DFT results

Compound  Symmetry  System  Method  Remark  ²⁹Si principal hyperfine coupling constant (smallest in magnitude) [MHz]  Middle principal silicon-29 HFC value by magnitude [MHz]  ²⁹Si principal hyperfine coupling constant of largest magnitude [MHz]
diamond cubic Si  Fd-3m  Al on Si's site next to Pt on Si's site, charge 0, spin 1/2, about C1 symmetry, nucleus: Si with 3 Si at 2.34 to 2.36 Å and 1 Pt at 2.35 Å, with the most spin  hybrid DFT (HSE06)  the isotropic part lacks core polarization  -43.2  -44.1  -121